Calculated properties

## Au3Mo (P63/mmc, No. 194)
HSEsol+SOC results
density of states within about 0.2 eV of the Fermi level: 0.596 states/eV per atom

## CaCuIn2 (Cmcm), at 1 GPa
HISS results
calculated band gap: 0.0 eV

## ZnBa2H6 (P-3m1, No. 164), -1.2% biaxial strain in the (0001) plane
HSE results
calculated band gap: 2.6 eV

## Hg2LiBSe4 (I-4, No. 82)
r²SCAN results
calculated band gap: 1.1 eV